Task: estimate the r2SCAN meta-GGA result for Sr2TiPbO6 (C2/m).
Answer: E_f -2.66 eV atom⁻¹

Q: What does r2SCAN meta-GGA give for Cd3ZnO4 (P-43m)?
A: The E_f is -1.26 eV atom⁻¹.

Q: What does SevenNet-l3i5 (machine-learned potential) give for HfNb3CN3 (P3m1)?
A: The E_f is -1.12 eV atom⁻¹.

Task: estimate the mBEEF result for Cd3SSeTe (Cm).
Answer: E_f -0.65 eV atom⁻¹